Calculations on the (11-20) face of PtAg3 in R-3m, #166 (7.0 Å film) with WC (remark: doubtful: it includes the strain energy of another functional's geometry) yield a specific surface energy of 1.63 J m-2. Calculations on the (1 1 0) face of Y3Co2Ni in P4/mmm, #123 (7.0 Å film) with HSE12s (remark: doubtful: it includes the strain energy of another functional's geometry) yield a specific surface energy of 1.31 J m-2.